Q: What does r2SCAN give for a (0001) slab of ScPd<sub>2</sub>Zn<sub>3</sub> [P6/mmm] (outermost layer ScPd<sub>2</sub>, subsurface 3 Zn and, on the other side, outermost layer 3 Zn, subsurface ScPd<sub>2</sub>)?
A: The mean surface energy is 1.44 J/m² and the mean tensile surface stress averaged over directions is 1.1 N/m.

Q: What does r2SCAN give for the (10-10) surface of PrCuCd [P-62m] (ending in Cd over Cu and, on the other side, ending in PrCuCd over Cd)?
A: The mean surface energy is 1.10 J/m² and the mean tensile surface stress averaged over directions is 0.6 N/m.